DFT results

r2SCAN+rVV10 gives the (02-21) face of ordered DySe0.5S0.5 (R3m) a surface energy of 1.34 J/m2.
DFT (r2SCAN) gives the (100) surface of LaPt2Al3 (C2/m) a surface energy of 1.37 J/m2.
DFT (r2SCAN) predicts that the (211) face of Sn2AgSc (P4/mmm) has a surface energy of 0.70 J/m2.
DFT (PBEsol) predicts that the (011) surface of Co5Ga6 (Immm) (no spin) has a surface energy of 1.87 J/m2.
r2SCAN+rVV10 predicts that the (20-23) face of In2Ca (P63/mmc) has a surface energy of 0.99 J/m2.
DFT (r2SCAN) predicts that the (10-12) face of CdPtMg (P63/mmc) has a surface energy of 1.06 J/m2.
DFT (r2SCAN) gives the (201) surface of cubic NiP2 (Pa-3) (no spin) a surface energy of 1.50 J/m2.
r2SCAN+rVV10 gives the (10-12) surface of B82-Zr2Al (P63/mmc) a surface energy of 2.04 J/m2.
r2SCAN+rVV10 predicts that the (041) face of ordered In0.9375Al0.0625Sb (Cm) has a surface energy of 0.49 J/m2.
r2SCAN+U gives the (100) face of Nb2Cr3Fe3Li4O16 (Cm) a surface energy of 0.88 J/m2.
DFT (r2SCAN) gives the (20-1) surface of SrAlTaO5 (C2/c) a surface energy of 1.21 J/m2.
DFT (r2SCAN) predicts that the (001) face of Co2Lu3Si3 (Cmcm) has a surface energy of 1.52 J/m2.
DFT (r2SCAN) predicts that the (110) face of Hf4O (Cmce) has a surface energy of 2.10 J/m2.
DFT (r2SCAN) gives the (100) surface of TlAg7Cd16Ga8S32 (Cm) a surface energy of 0.40 J/m2.
DFT (r2SCAN) gives the (116) face of Al5Mn2Ti (I4/mmm) a surface energy of 1.74 J/m2.
RPBE predicts that the (310) face of Pd5S2 (C2/c) (remark: perhaps lowered by a distortion) has a surface energy of 0.35 J/m2.
DFT (r2SCAN) predicts that the (211) face of Co6Y12Si (Im-3) has a surface energy of 1.25 J/m2.
DFT (r2SCAN) gives the (010) surface of Dy2SbSe (Pmmn) a surface energy of 0.53 J/m2.
r2SCAN+rVV10 gives the (10-12) surface of LiSnN (P63mc) (remark: may be polar) a surface energy of 0.79 J/m2.
DFT (r2SCAN) predicts that the (011) face of ordered Ge0.1875Si0.8125 (P1) (remark: may be polar) has a surface energy of 1.52 J/m2.
DFT (r2SCAN) predicts that the (011) face of TiZr2N (Immm) has a surface energy of 2.18 J/m2.
r2SCAN+rVV10 gives the (001) face of Ba3P2Se4O4 (P-1) a surface energy of 0.31 J/m2.
DFT (r2SCAN) predicts that the (103) face of Al4Nb2Zr (I4/mmm) has a surface energy of 2.13 J/m2.
DFT (r2SCAN) gives the (10-11) surface of Mg3FeAl9Si5 (P-62m) (no spin) a surface energy of 1.05 J/m2.